First-principles data

formula	symmetry	case	theory	result
SnMo3S7Te	P3m1, #156	under +1.5% shear between [1-100] and [0001]	PET-OMat-S+D3(BJ) (machine-learned potential)	total energy per atom referenced to zero strain 0.166 meV atom⁻¹; τ_shear 0.189 GPa
Li12As2BiP	Imm2	-1.2% uniaxial strain along [010]	r2SCAN+D4	conduction-band effective mass 0.30 mₑ